First-principles data

Crystal  Case  Theory  Remark  Result
a-SiO$_2$ in the dried state (surface concentration of free OH: 1.4/nm²) with Si sites that are strained and exposed  reaction [C2H6N]* + Ru(tmm)(CO)3 → [C2H6N]Ru(tmm)(CO)2* + CO (Ru(tmm)(CO)3 = tricarbonyl(trimethylenemethane)ruthenium) at a full inhibitor layer of (dimethylamino)trimethylsilane (bound by SiMe3(NMe2) → SiC3H9* + C2H6N*; 0.7 per nm²), 1.45 nm² periodic slab, gas held at 10 Pa  transition-state theory on rev-vdW-DF2//r2SCAN+rVV10  not checked against measurements; an unconfirmed saddle; one patch of a glass that a learned potential made; the slab has a lower form; with estimated vibrations  base-10 logarithm of the per-site net rate in s⁻¹ at 150 °C, assuming no competing reactions -19.9; base-10 logarithm of the per-site net rate in s⁻¹ at 250 °C, assuming no competing reactions -16.3; base-10 logarithm of the per-site net rate in s⁻¹ at 350 °C, assuming no competing reactions -13.9
Pt (111), bare  reaction [C2H3O2]* + Ru(tmm)(CO)3 → [C2H3O2]Ru(tmm)(CO)2* + CO (Ru(tmm)(CO)3 = tricarbonyl(trimethylenemethane)ruthenium) at a full inhibitor layer of acetic acid (bound by AcOH → C2H3O2* + ½ H2; 7.2 per nm²), slab cell with a surface area of 1.67 nm²  r2SCAN+rVV10  an unconfirmed saddle  atoms-in-molecules (AIM) charge of the reacting O atom at the transition state -1.23 e; atoms-in-molecules (AIM) charge of the reacting Ru atom at the transition state 0.91 e; atoms-in-molecules (AIM) charge of the reacting C atom at the transition state 1.12 e
bare TiN(100) surface  reaction [C2H5S]* + MoCl5 → Cl* + [C2H5S]MoCl4* at a full inhibitor layer of diethyl disulfide (bound by Et2S2 → 2 C2H5S*; 2.8 per nm²), less one molecule per cell,, slab cell with a surface area of 1.78 nm²  rev-vdW-DF2//r2SCAN+rVV10  not checked against measurements; from a constrained structure, not a true saddle  E$_{TS}$ − E(separated reactants) -3.00 eV
Cu (111), bare  reaction Ru(tmm)(CO)3 → Ru(CO)3* + tmm* (Ru(tmm)(CO)3 = tricarbonyl(trimethylenemethane)ruthenium) at a full inhibitor layer of butanoic acid (bound by nPrCOOH → C4H7O2* + ½ H2; 6.1 per nm²), less one molecule per cell,, 1.48 nm² periodic slab, gas held at 10 Pa  transition-state theory on rev-vdW-DF2//r2SCAN+rVV10  not checked against measurements; an unconfirmed saddle; the inhibitors move aside, over an unknown barrier; with estimated vibrations  k$_B$ T² d ln k/dT for the reaction from the adsorbed state at 250 °C 2.42 eV; common logarithm of the forward reaction rate coefficient (per second, from the adsorbed state) at 250 °C -10.0; log10(k$_{rev}$/s⁻¹) at 250 °C 5.2; log10 of the forward turnover frequency in s⁻¹ at 250 °C, neglecting the reverse reaction -21.4
bare W(110)  reaction Hf(MeCp)2Me2 → Hf(MeCp)Me2* + MeCp* (Hf(MeCp)2Me2 = dimethylbis(methylcyclopentadienyl)hafnium) at a full inhibitor layer of butanethiol (bound by BuSH → C4H9S* + ½ H2; 6.1 per nm²), 1.48 nm² cell, gas at 10 Pa  transition-state theory on optB88-vdW//r2SCAN+rVV10  not checked against measurements; a structure isn't fully relaxed; a surface atom is drawn up, over an unknown barrier; from a constrained structure, not a true saddle; its electronic state is in doubt; the final products' energy is unknown; the inhibitors move aside, over an unknown barrier; the top may be a constrained point on the way into the layer; with estimated vibrations  base-10 logarithm of the per-site net rate in s⁻¹ at 150 °C, assuming no competing reactions -107.0; base-10 logarithm of the per-site net rate in s⁻¹ at 250 °C, assuming no competing reactions -87.2; base-10 logarithm of the per-site net rate in s⁻¹ at 350 °C, assuming no competing reactions -73.7
a-HfO$_2$ (6.7 OH/nm²)  reaction Hf(NMe2)4 → HfC8H24N4(H)* (in which the surface's O-H bond parts, with what it took from the surface in brackets; Hf(NMe2)4 = tetrakis(dimethylamido)hafnium) at a full inhibitor layer of butanoic acid (bound by nPrCOOH + OH* → C4H7O2* + H2O; 5.0 per nm²), less one molecule per cell,, 1.19 nm² periodic slab, gas held at 10 Pa  transition-state theory on ωB97M-V//r2SCAN+rVV10  not checked against measurements; a product has no bond to the surface, and might desorb; one patch of a glass that a learned potential made; the product can fall back, so it assumes a further step that takes 1 s; with estimated vibrations  base-10 logarithm of the per-site net rate in s⁻¹ at 150 °C, assuming no competing reactions -20.6; base-10 logarithm of the per-site net rate in s⁻¹ at 250 °C, assuming no competing reactions -20.7; base-10 logarithm of the per-site net rate in s⁻¹ at 350 °C, assuming no competing reactions -20.7
β-Si3N4(0001) with 6.0 OH and 6.0 NH per nm², carrying the product of O-H* + Mo(PhEt)2 → O-Mo(PhEt)(PhEt·H)*  reaction Mo(PhEt)(PhEt·H)* + H2 → MoH(PhEt)* + PhEt·H2, 1.50 nm² cell  r2SCAN+rVV10  not checked against measurements; the reference surface relaxed to a lower form; the slab has a lower form; the surface rearranged as it relaxed  ΔE$_{rxn}$ (separated reactants → adsorbed products) 0.56 eV; reaction energy to the fully separated products, referenced to the separated reactants 0.95 eV; energy required to desorb the gaseous product 0.39 eV
Ru(0001), with a quarter layer of O in hcp hollows (2×2)  reaction Hf(NMe2)4 → C8H23HfN4* + H* (by C-H scission, on the surface's metal atoms; Hf(NMe2)4 = tetrakis(dimethylamido)hafnium) at a full inhibitor layer of aniline (bound by aniline → C6H6N* + ½ H2; 4.0 per nm²), less one molecule per cell,, 1.76 nm² cell, gas at 10 Pa  transition-state theory on rev-vdW-DF2//r2SCAN+rVV10  not checked against measurements; assumes that the H is carried off; with estimated vibrations  base-10 logarithm of the per-site net rate in s⁻¹ at 150 °C, assuming no competing reactions -6.1; base-10 logarithm of the per-site net rate in s⁻¹ at 250 °C, assuming no competing reactions -6.0; base-10 logarithm of the per-site net rate in s⁻¹ at 350 °C, assuming no competing reactions -6.0
wurtzite CoO(0001) with 5.7 bridging OH per nm² (a model of native cobalt oxide)  reaction [C4H9S]* + Ru(tmm)(CO)3 → [C4H9S]Ru(tmm)(CO)2* + CO (Ru(tmm)(CO)3 = tricarbonyl(trimethylenemethane)ruthenium) at a full inhibitor layer of butanethiol (bound by BuSH + OH* → C4H9S* + H2O; 5.7 per nm²), slab cell with a surface area of 1.40 nm²  optB88-vdW//r2SCAN+rVV10  not checked against measurements; from a constrained structure, not a true saddle; this method nearly closes the oxide's gap  E$_{TS}$ − E(separated reactants) 6.12 eV; barrier height measured from the adsorbed state 6.62 eV
bare Mo(110)  reaction ZnEt2 → C4H9Zn* + H* (by C-H scission; ZnEt2 = diethylzinc) at a full inhibitor layer of butanethiol (bound by BuSH → C4H9S* + ½ H2; 5.9 per nm²), less one molecule per cell,, 1.54 nm² cell, gas at 10 Pa  transition-state theory on r2SCAN+rVV10  not checked against measurements; from a constrained structure, not a true saddle; other bonds change too; the top may be a constrained point on the way into the layer; with estimated vibrations  k$_B$ T² d ln k/dT for the reaction from the adsorbed state at 250 °C 0.04 eV; log10 of the pre-exponential factor for the reaction from the adsorbed state in s⁻¹ at 250 °C 12.1; common logarithm of the forward reaction rate coefficient (per second, from the adsorbed state) at 250 °C 11.7; log10(k$_{rev}$/s⁻¹) at 250 °C -4.8; log10 of the reactive sticking coefficient at 250 °C -2.8
AlN(0001), with NH2 on three in four of the top Al atoms and NH3 on the rest, carrying the product of N-H* + Ru(cymene)(chd) → N-Ru(cymene)(chd·H)*  reaction Ru(cymene)(chd·H)* + H2 → RuH(cymene)* + chd·H2, slab cell with a surface area of 1.00 nm²  optB88-vdW//r2SCAN+rVV10  not checked against measurements; a higher saddle may lie on the way; a lower path may exist; the polar slab has an unscreened field; the precursor's own reaction is doubtful  E$_{TS}$ − E(separated reactants) 1.18 eV; largest step barrier relative to a minimum on the path 0.28 eV
amorphous Al2O3 with 7.2 OH per nm²  reaction O-H* + RuO4 → O-RuO3(OH)*, 1.11 nm² cell  r2SCAN+rVV10  one patch of a glass that a learned potential made; the slab has a lower form  final-state (FS) bond length of the new Ru–O bond 2.17 Å